r²SCAN+rVV10 gives a surface O atom (bonded to Ta, and to Al of the adsorbate; 1.2 Å below the adsorbate-free surface's top heavy atom) beside the adsorbed product of the step O-AlEt2* + H2O → O-AlEt(OH)* + C2H6 (earlier: AlEt3 monomer binds at O-H and loses Et as C2H6) on amorphous Ta2O5 surface at a coverage of 4.7 OH per nm² (coverage 0.79 per nm²) (remark: one small patch, and a learned potential made the glass; the surface is metastable, as it has a lower form; the product may have lower forms) an oxygen–tantalum bond length of 1.84 Å and an oxygen–aluminum bond distance to the adsorbate of 1.79 Å.